{"compound": "AgAu2In", "space_group": "P4/mmm", "method": "r²SCAN", "electronic density of states near the Fermi level (within about 0.2 eV) [states/eV per atom]": 0.245, "⟨vF⟩ [10⁵ m/s]": 12.75, "GH [GPa]": 15.18, "Hill Young's modulus EH [GPa]": 43.58, "C11 [GPa]": 145.0, "C12 [GPa]": 77.46}
{"compound": "Ga2Al2N3Sb", "space_group": "Cmm2, No. 35", "method": "GGA-PBEsol", "electronic density of states near the Fermi level (within about 0.2 eV) [states/eV per atom]": 0.325}
{"compound": "Pt2Ni2CuRu3", "space_group": "Fmmm", "system": "-2% biaxial strain in the (001) plane", "method": "MS-B86bl", "electronic density of states near the Fermi level (within about 0.2 eV) [states/eV per atom]": 1.328}
{"compound": "Sc3TiAu4", "space_group": "P4/mmm", "system": "on the lattice of Sc3TiIr4", "method": "r²SCAN", "electronic density of states near the Fermi level (within about 0.2 eV) [states/eV per atom]": 0.794}
{"compound": "Ba2FeAgO6", "space_group": "Fm-3m, No. 225", "method": "GGA-PBEsol", "remark": "not the ground state", "electronic density of states near the Fermi level (within about 0.2 eV) [states/eV per atom]": 0.577, "spin polarisation near the Fermi level [%]": -28.98, "GH [GPa]": 60.59, "Hill Young's modulus EH [GPa]": 156.7, "maximum local spin moment [Bohr magnetons]": 2.330, "Poisson's ratio from the Hill-averaged bulk and shear moduli": 0.293}
{"compound": "BaAgZn6", "space_group": "P4/mmm, No. 123", "method": "HSE", "remark": "doubtful", "electronic density of states near the Fermi level (within about 0.2 eV) [states/eV per atom]": 0.420}
{"compound": "NbCo2Cu", "space_group": "P4/mmm", "system": "on the lattice of NbRh2Cu", "method": "HSE", "electronic density of states near the Fermi level (within about 0.2 eV) [states/eV per atom]": 0.633, "spin polarisation near the Fermi level [%]": 13.16, "maximum local spin moment [Bohr magnetons]": 2.205}
{"compound": "MoAlN2", "space_group": "I41/amd", "method": "r²SCAN", "electronic density of states near the Fermi level (within about 0.2 eV) [states/eV per atom]": 0.328}
{"compound": "Sr2Mg2PdPtSi4", "space_group": "C222, No. 21", "method": "rVV10", "electronic density of states near the Fermi level (within about 0.2 eV) [states/eV per atom]": 0.332}
{"compound": "alpha-titanium", "system": "shear strain of +4.5% between the [11-20] and [1-100] directions", "method": "HSE", "electronic density of states near the Fermi level (within about 0.2 eV) [states/eV per atom]": 0.600, "⟨vF⟩ [10⁵ m/s]": 4.023, "strain energy per atom [meV per atom]": 6.111, "shear stress τ [GPa]": 2.825}
{"compound": "TiIrAgCu", "space_group": "F-43m, No. 216", "system": "lattice fixed to that of TiIrPdCu", "method": "r²SCAN", "electronic density of states near the Fermi level (within about 0.2 eV) [states/eV per atom]": 0.591, "⟨vF⟩ [10⁵ m/s]": 4.413}
{"compound": "W3VCN", "space_group": "Imm2, No. 44", "system": "(010) in-plane biaxial strain of -1.5%", "method": "rev-vdW-DF2", "electronic density of states near the Fermi level (within about 0.2 eV) [states/eV per atom]": 0.400}
{"compound": "alpha-VIr", "space_group": "Cmmm", "method": "MS2", "electronic density of states near the Fermi level (within about 0.2 eV) [states/eV per atom]": 0.519, "⟨vF⟩ [10⁵ m/s]": 3.022}
{"compound": "TiCu5", "space_group": "Cmmm", "system": "on the lattice of TiPt5", "method": "r²SCAN", "electronic density of states near the Fermi level (within about 0.2 eV) [states/eV per atom]": 0.809}
{"compound": "FePd2Cu", "space_group": "P4/mmm", "system": "+1.5% uniaxial strain along [001], other dimensions held", "method": "optPBE-vdW", "electronic density of states near the Fermi level (within about 0.2 eV) [states/eV per atom]": 0.719, "⟨vF⟩ [10⁵ m/s]": 4.240, "spin polarisation near the Fermi level [%]": -56.04, "maximum local spin moment [Bohr magnetons]": 3.021, "strain energy per atom [meV per atom]": 1.618, "tension-positive uniaxial stress [GPa]": 2.587}
{"compound": "BaPt3Ga2", "space_group": "P6/mmm, No. 191", "method": "r²SCAN", "remark": "doubtful", "electronic density of states near the Fermi level (within about 0.2 eV) [states/eV per atom]": 0.260}
{"compound": "A15 V3Pd", "method": "r²SCAN", "electronic density of states near the Fermi level (within about 0.2 eV) [states/eV per atom]": 1.502, "GH [GPa]": 88.81, "Hill Young's modulus EH [GPa]": 233.9, "C11 [GPa]": 384.7, "C12 [GPa]": 126.9, "C44 [GPa]": 68.94}
{"compound": "A15 Fe", "space_group": "Pm-3n", "experiment": "Fe (γ (fcc), Fm-3m): ordered moment = 0.7 μB (for Fe, approximate, metastable γ-Fe at low temperature)", "method": "GGA-PBEsol", "electronic density of states near the Fermi level (within about 0.2 eV) [states/eV per atom]": 1.212, "maximum local spin moment [Bohr magnetons]": 2.131}
{"compound": "Ti2PtPdCu2Al2", "space_group": "P-4m2, No. 115", "method": "SCAN", "electronic density of states near the Fermi level (within about 0.2 eV) [states/eV per atom]": 0.414}
{"compound": "CaMg6Y", "space_group": "P-6m2, No. 187", "method": "r2SCAN-L", "electronic density of states near the Fermi level (within about 0.2 eV) [states/eV per atom]": 0.732}
{"compound": "Al3BP3Sb", "space_group": "P3m1, No. 156", "method": "r²SCAN", "electronic density of states near the Fermi level (within about 0.2 eV) [states/eV per atom]": 0.133}
{"compound": "TaW3", "space_group": "Immm, No. 71", "system": "(001) in-plane biaxial strain of +1%", "method": "HSE", "electronic density of states near the Fermi level (within about 0.2 eV) [states/eV per atom]": 0.292, "⟨vF⟩ [10⁵ m/s]": 8.620, "strain energy per atom [meV per atom]": 4.465, "average in-plane stress (tensile positive) [GPa]": 4.479}
{"compound": "Heusler MnRh2Al", "method": "r2SCAN+SOC", "electronic density of states near the Fermi level (within about 0.2 eV) [states/eV per atom]": 0.575, "maximum local spin moment [Bohr magnetons]": 3.802, "largest absolute orbital contribution to an atom's magnetic moment [Bohr magnetons]": 0.015}
{"compound": "TaIrNi", "space_group": "Imm2, No. 44", "method": "r²SCAN", "electronic density of states near the Fermi level (within about 0.2 eV) [states/eV per atom]": 0.533, "⟨vF⟩ [10⁵ m/s]": 3.417, "Drude plasma energy ħω_p averaged over directions [eV]": 3.819, "mean ρ0 × λ over crystal directions [10⁻¹⁶ Ω m²]": 15.24}